DFT results

one-shot HSE06 on r2SCAN+rVV10 orbitals and geometries gives an antipolar o-HfO$_2$ (001) film (Pbca, freestanding, 6 cation layers thick) (clean surfaces, biaxial strain ε = +1.5%, indices of the 10.0 × 5.2 × 5.0 Å bulk cell) (remark: not checked against measurements; the k-mesh can miss a band edge) an ionization energy averaged over both surfaces of 8.00 eV, a depth of the conduction band minimum below the vacuum level, averaged over both faces of 2.82 eV and a calculated E$_g$ (counting any surface states) of 5.18 eV.

r2SCAN+rVV10 predicts that a free-standing Hf$_{0.5}$Zr$_{0.5}$O$_2$ slab (parent phase: polar orthorhombic Pca21, orientation: (111), cation layers: 5) (polar axis c, Hf and Zr in alternate planes, in-plane lattice relaxed, with areas as cut, with 1 × (OH⁻ added on the positive face and H⁺ added on the negative face) per 45 Å² cell) (remark: the same calculation in HSE06 missed its lab check; sensitive to the arrangement of H; the k-mesh can miss a band edge) has an IP (bulk VBM, P⁺ surface) of 6.58 eV and an IP (bulk VBM, P⁻ surface) of 6.47 eV.

r2SCAN+rVV10 predicts that a vacuum-separated ZrO$_2$ (101) slab containing 5 cation planes and constructed from the tetragonal structure (space group P42/nmc) ((a, b, c) = (3.6, 3.6, 5.2) Å for indexing, 2:1 F-for-O exchange on both faces, 4 O replaced per face per 45 Å² cell) (remark: not checked against measurements; it may have no barrier to the lower form; only metastable; the k-mesh can miss a band edge) has an ionization energy averaged over both surfaces of 8.25 eV, a depth of the conduction band minimum below the vacuum level, averaged over both faces of 3.96 eV and a calculated E$_g$ (counting any surface states) of 4.30 eV.

one-shot HSE06 on r2SCAN+rVV10 orbitals and geometries predicts that a freestanding rutile-type TiO$_2$ (P42/mnm) nanosheet with (001) faces and a thickness of 10 cation layers ((2×2) surface cell of 84 Å², 4 NH$_3$ adsorbed per side) (remark: not checked against measurements; sensitive to the arrangement of H; the k-mesh can miss a band edge) has an ionization energy averaged over both surfaces of 4.91 eV.

r2SCAN+rVV10 gives a free-standing (0001) film of 8 cation layers cut from α (corundum, R-3c) Al2O3 (indexed on a 4.8 × 4.8 × 13.0 Å cell, with 3 H2O taken up on each face per 20 Å² cell) (remark: not checked against measurements; sensitive to the arrangement of H; the k-mesh can miss a band edge) an ionization energy averaged over both surfaces of 5.49 eV.